Crystal; Symmetry; Method; Remark; Result
Al6Pb5; R-3c; PBEsol; without LO-TO splitting; highest-frequency Γ mode without LO–TO splitting 288 cm^-1
TlPN2; Fd-3m; r2SCAN; -; electron effective mass m* 0.25 m_e